HfPd4Zn5 (space group P4/mmm), (110) face, 8.7 Å thick film | HSE06 | calculated band gap Eg 0.0 eV
MgHfO3 (space group R-3), (10-11) surface, 4.4 Å film | HSEsol | calculated band gap Eg 5.3 eV